Computed values

compound & space group & system & theory & result \\
\hline
tetragonal Fe3W & #123 & - & r²SCAN & calculated band-gap energy 0.00 eV \\
ST12 Ge & - & biaxially strained by -1.5% in the (100) plane & revPBE0 & calculated smallest direct gap 1.676 eV; median optical transition energy E_med 3.640 eV \\
rhombohedral CrLa2MgO6 & #148 & (0001) biaxial strain, ε_∥ = +1.6%, ε_⊥ = 0 & WC & net magnetization 0.20 μ_B/atom \\
tetradymite-type Bi2Se2Te & - & biaxially strained by +4.5% in the (11-20) plane & GFN1-xTB (tight binding) & strain energy 15.70 meV atom⁻¹; average of the two in-plane principal stresses (tension taken as positive) 1.765 GPa \\